DFT results

crystal  symmetry  case  theory  remark  formation energy E_f [eV]
4H-ZnS  P63mc  neutral S vacancy (site 2 of 2), 32-atom cell, S-rich  LDA  doubtful: it includes the strain energy of another functional's geometry  4.37
Mo4SSe3Te4  P3m1  neutral Te-on-Se antisite (site 2 of 3), 48-atom cell, from the pure elements  PET-OMat-S (machine-learned potential)  doubtful: it includes the strain energy of another functional's geometry  0.62
B3 AlP  -  neutral aluminum antisite on the phosphorus site (AlP), in the phosphorus-rich limit, using a cell of 32 atoms  PBEsol  -  5.66
orthorhombic MoCr2Ge6  C222  neutral germanium vacancy (VGe) (next to 2 Cr, 5 Ge and 3 Mo), pure-element reservoirs, 36-atom supercell  PBE  -  -0.03
Cs3P2Cl9  P-3m1  neutral P vacancy, 28-atom cell, from the pure elements  PBEsol  -  3.06
rhombohedral Ni4AuCuSn2  R-3m  neutral nickel vacancy (VNi) (next to 1 Au, 3 Cu, 6 Ni and 4 Sn), pure-element reservoirs, 32-atom supercell  r2SCAN+rVV10  -  -0.01
BaBrI  -  neutral iodine vacancy (VI) in a sheet, pure-element reservoirs, 36-atom supercell  PBEsol  -  3.62
rhombohedral ordered In0.5Al1.5O3  R3  neutral aluminum vacancy (VAl) (site 2 of 3), pure-element reservoirs, 40-atom supercell  MACE-MPA-0 (machine-learned potential)  -  11.24
trigonal Cd5ZnO6  P-3m1  neutral oxygen vacancy (VO) (site 3 of 3), pure-element reservoirs, 36-atom supercell  r2SCAN  -  3.58
trigonal Pt3TeSe5  P3m1  neutral selenium vacancy (VSe) (site 1 of 5), pure-element reservoirs, 36-atom supercell  SevenNet-0 (machine-learned potential)  doubtful: it includes the strain energy of another functional's geometry  0.41
monoclinic ordered Sc0.75Al0.25N  C2/m  neutral scandium vacancy (VSc) (site 1 of 2), pure-element reservoirs, 32-atom supercell  r2SCAN  doubtful: it includes the strain energy of another functional's geometry  9.65
C1b MnPtSb  -  neutral manganese vacancy (VMn), pure-element reservoirs, 24-atom supercell  r2SCAN  doubtful: it includes the strain energy of another functional's geometry  1.76
trigonal TiReGe  P31m  neutral germanium vacancy (VGe) (6-fold site), pure-element reservoirs, 27-atom supercell  PBE  -  2.82
trigonal Se  P3121  neutral copper interstitial (Cu_i), pure-element reservoirs, 27-atom supercell  r2SCAN+D3(BJ)  doubtful: it includes the strain energy of another functional's geometry  1.58
trigonal ordered Ga0.625Al0.375Se  P3m1  neutral selenium vacancy (VSe) (site 6 of 8), pure-element reservoirs, 48-atom supercell  PBE+D4  doubtful: it includes the strain energy of another functional's geometry  2.84
wurtzite GaP  P63mc  neutral P-on-Ga antisite, under -1.5% of biaxial strain in the (0001) plane, 36-atom cell, P-rich  r2SCAN+D3(BJ)  doubtful: it includes the strain energy of another functional's geometry  2.02